Simulation summary

Q: What does HSE06-D3(BJ)//r2SCAN+rVV10 give for the reaction O-H* + Ru(acac)3 → O-Ru(acac)2* + Hacac (Ru(acac)3 = tris(acetylacetonato)ruthenium) at a full inhibitor layer of (dimethylamino)trimethylsilane (bound by SiMe3(NMe2) + H* → SiC3H9* + C2H7N; 0.7 per nm²) on methylated amorphous SiO2 with 2.8 Si-CH3/nm² and 1.4 OH/nm² (model of SiOCH) (in-plane cell area 1.45 nm²) (remark: not checked against measurements; one patch of a glass that a learned potential made; the slab may have a lower form)?
A: The reaction energy to the adsorbed products, relative to the separated reactants is 0.52 eV.

Q: What does rev-vdW-DF2//r2SCAN+rVV10 give for the etch step *AuF + *F → AuF2(g) (the Au is an adatom, and takes F from the terrace) on Au(111) with 7.7×10¹⁴ F/cm² on its terrace (1.16 nm² slab cell) (remark: not checked against measurements; its electronic state is in doubt; the initial surface has a lower form; the open-shell product is less sure)?
A: The net reaction energy after product desorption is 0.67 eV.

Task: estimate the RPBE//rev-vdW-DF2 result for SiH3SiH2SiH2(a) → SiH3SiH2(a) + SiH2(a) at the Si-terminated MoSi2(112) surface, tetragonal polymorph (remark: not checked against measurements).
Answer: ΔE_rxn (species adsorbed separately) -0.42 eV

Q: What does r2SCAN+rVV10 give for the ligand transfer Cl* + Zn(C2H5)2 → C2H5* + ZnCl(C2H5), which hands C2H5 to a top Cu atom (originally bonded to 4 Cl) on CuCl2(001) facet (1.67 nm² slab cell) (remark: not checked against measurements; a lower magnetic state may exist)?
A: The ΔE from separated reactants to adsorbed products, prior to desorption is -0.79 eV and the E_rxn for the most stable form of the surface found, isolated reactants to isolated products is -0.43 eV.

Q: What does r2SCAN+rVV10//rev-vdW-DF2 give for the reaction AlCpCl* → Al(Cp)* + Cl* on Al/Rh-terminated RhAl(110) (remark: this method puts whole depositions too far uphill)?
A: The ΔE_rxn (species adsorbed separately) is 0.19 eV.

Q: What does RPBE//rev-vdW-DF2 give for CH3OH* → CH3* + OH* on Mo(110) precovered with 10.7 F atoms/nm² (slab cell with a surface area of 1.12 nm²) (remark: not checked against measurements; the layer rearranges into a lower form than its reference; the layer has a lower arrangement that the search missed)?
A: The ΔE_rxn (species adsorbed separately) is -1.34 eV.

Q: What does ωB97M-V//r2SCAN+rVV10 give for the reaction O-H* + HfCp(OMe)3 → O-Hf(C5H5)(OMe)2* + MeOH (HfCp(OMe)3 = (cyclopentadienyl)trimethoxohafnium) on non-crystalline TiO2 with 4.1 surface OH groups per square nanometer (in-plane cell area 1.46 nm²) (remark: not checked against measurements; one patch of a glass that a learned potential made)?
A: The reaction energy to the adsorbed products, relative to the separated reactants is -2.57 eV, the ΔE_r for non-interacting reactants going to non-interacting products is -1.15 eV and the product desorption energy is 1.41 eV.

Q: What does r2SCAN+rVV10//rev-vdW-DF2 give for the reaction Ir(CH2CHCHCH2)* → Ir* + CH2CHCHCH2* on Ir(211) (remark: this method puts whole depositions too far uphill)?
A: The ΔE_rxn (species adsorbed separately) is -0.02 eV.

Task: estimate the r2SCAN+rVV10 result for the reaction [C2H6N]* + Ru(dmbd)(CO)3 → [C2H6N]Ru(dmbd)(CO)2* + CO (Ru(dmbd)(CO)3 = tricarbonyl(2,3-dimethylbutadiene)ruthenium) at a full inhibitor layer of bis(dimethylamino)dimethylsilane (bound by SiMe2(NMe2)2 → SiC4H12N* + C2H6N*; 1.1 per nm²) on pristine (100) surface of TiN (in-plane cell area 1.78 nm²) (remark: not checked against measurements; its electronic state is in doubt).
Answer: reaction energy to the adsorbed products, relative to the separated reactants 0.54 eV

Task: estimate the optB88-vdW//rev-vdW-DF2 result for Al(CH3)2I(ads) → Al(CH3)2(ads) + I(ads) on the Cu(111) surface (remark: this method puts whole depositions too far uphill).
Answer: ΔE_rxn (species adsorbed separately) 0.12 eV

Q: What does RPBE//r2SCAN+rVV10 give for the reaction H(g) + H* → H2(g) (abstraction by a radical) at a surface Si atom on H-covered Si0.75Ge0.25(001)-2×1, strained to the lattice of Si (−1.0%) (2.36 nm² cell) (remark: not checked against measurements; one random arrangement of the alloy)?
A: The energy change on going from the separated reactants to the separated products is -1.22 eV, the energy of the adsorbed products relative to the separated reactants, before desorption is -1.21 eV and the E_des of the gaseous product is -0.01 eV.

Q: What does RPBE//rev-vdW-DF2 give for the reaction Hdmap* → dmap* + H* on Al-terminated θ-CuAl2(001) (Hdmap: 1-dimethylamino-2-propanol, dmap: 1-dimethylamino-2-propoxide) (remark: not checked against measurements)?
A: The ΔE_rxn (species adsorbed separately) is -1.08 eV.

Q: What does HSE06-D3(BJ)//r2SCAN+rVV10 give for the reaction OH* + Si(nBu)(OH)3 → C4H11O3Si* + H2O (Si(nBu)(OH)3 = butyltrihydroxysilane) on non-crystalline HfO2 with 6.7 surface OH groups per square nanometer (in-plane cell area 1.19 nm²) (remark: not checked against measurements; one patch of a glass that a learned potential made)?
A: The reaction energy to the adsorbed products, relative to the separated reactants is -2.13 eV, the ΔE_r for non-interacting reactants going to non-interacting products is -1.18 eV and the product desorption energy is 0.95 eV.

Task: estimate the RPBE//rev-vdW-DF2 result for EtCp* → cyclo[C(CHCH3)CHCHCHCH]* + H* on Rh(111) (remark: not checked against measurements).
Answer: ΔE_rxn (species adsorbed separately) -0.27 eV

Task: estimate the HSE06-D3(BJ)//r2SCAN+rVV10 result for the ligand transfer O* + PCl3 → O-PCl2* + Cl*, which hands Cl to a top Mo atom (originally bonded to 6 O) on unmodified α-MoO3(010) surface (1.29 nm² slab cell) (remark: not checked against measurements; a structure isn't fully relaxed; its electronic state is in doubt; the slab may be too thin).
Answer: product energy with respect to the separated reactants -0.76 eV

Task: estimate the r2SCAN+rVV10//rev-vdW-DF2 result for the reaction CCHCHC(O)CHC* → CHCHC* + CCHCO* on Ru(10-15) (remark: not checked against measurements).
Answer: ΔE_rxn (species adsorbed separately) -0.47 eV

Task: estimate the optB88-vdW//rev-vdW-DF2 result for splitting of chemisorbed AlFI2 into adsorbed AlI2 and a fluorine adatom on Al-terminated Al3Ti(110) (remark: this method puts whole depositions too far uphill).
Answer: ΔE_rxn (species adsorbed separately) 0.36 eV

Task: estimate the rev-vdW-DF2 result for the decomposition of chemisorbed or physisorbed HCO to surface-bound CH and O on Co/Si-terminated CoSi(100) (remark: not checked against measurements).
Answer: ΔE_rxn (species adsorbed separately) -0.41 eV

Task: estimate the optB88-vdW//r2SCAN+rVV10 result for the reaction [C2H3O2]* + MoO2Cl2 → Cl* + [C2H3O2]MoO2Cl* at a full inhibitor layer of acetic acid (bound by AcOH → C2H3O2* + ½ H2; 6.8 per nm²) on bare Co(0001) surface (in-plane cell area 1.47 nm²) (remark: not checked against measurements).
Answer: reaction energy to the adsorbed products, relative to the separated reactants -0.30 eV

Q: What does r2SCAN+rVV10//rev-vdW-DF2 give for Al(CH3)Br(ads) → AlBr(ads) + CH3(ads) on γ-TiAl(110) with Al termination (remark: this method puts whole depositions too far uphill; the slab's lower magnetic state isn't used)?
A: The ΔE_rxn (species adsorbed separately) is 0.42 eV.

Q: What does optB88-vdW//rev-vdW-DF2 give for HCHO(ads) → CH2(ads) + O(ads) on the W(110) surface (remark: not checked against measurements)?
A: The ΔE_rxn (species adsorbed separately) is -1.68 eV.

Task: estimate the HSE06-D3(BJ)//r2SCAN+rVV10 result for the reaction SiH2* → SiH* + H* (decomposition of an adsorbed fragment; the group's H moves to a surface Si atom that is two bonds from its site) bridging the two atoms of one dimer (Si and Si) on otherwise clean Si(001)-(2×1) with one subsurface C atom directly below the reaction site (in-plane supercell area 2.36 nm²) (remark: not checked against measurements).
Answer: ΔE_rxn -0.48 eV

Q: What does rev-vdW-DF2//r2SCAN+rVV10 give for the reaction O-H* + Mo(MeCp)(CO)2(NO) → O-Mo(CO)2(NO)* + MeCpH (Mo(MeCp)(CO)2(NO) = dicarbonyl(methylcyclopentadienyl)(nitrosyl)molybdenum) at a full inhibitor layer of (dimethylamino)trimethylsilane (bound by SiMe3(NMe2) + H* → SiC3H9* + C2H7N; 2.7 per nm²) on non-crystalline Al2O3 with 7.2 surface OH groups per square nanometer (in-plane cell area 1.11 nm²) (remark: not checked against measurements; one patch of a glass that a learned potential made; the slab has a lower form)?
A: The reaction energy to the adsorbed products, relative to the separated reactants is 1.95 eV and the ΔE_r for non-interacting reactants going to non-interacting products is 1.27 eV.

Q: What does r2SCAN+rVV10 give for the etch step (*Si)SiF3 → *SiF + SiF2(g) (SiF2 leaving; once the site has reacted with 2 F2) on Si(100)-(2×1) passivated with one F per dimer atom (two per dimer) (1.18 nm² slab cell) (remark: this method missed its lab check on desorption)?
A: The net reaction energy after product desorption is 2.53 eV and the desorption energy (E_des) of the gas-phase product is 0.38 eV.